First-principles data

Compound & Space group & System & Functional & Remark & Result \\
\hline
Zn$_2$PdTa & P4/mmm & - & PET-OMat-S (machine-learned potential) & - & K$_0$ 145 GPa \\
Au$_2$Pd$_3$Zr & Cmmm & - & HSE06 hybrid DFT & without LO-TO splitting & highest Γ-point phonon frequency 194 cm^-1 \\
YLu3Zr2P6 & Amm2 & +1.5% biaxial strain in the (010) plane & AM05 & - & electronic density of states near the Fermi level (within about 0.4 eV) 0.278 states/eV per atom \\
GaCo$_2$Ta & I4/mmm & - & r2SCAN meta-GGA & - & net magnetization 0.50 μB/atom \\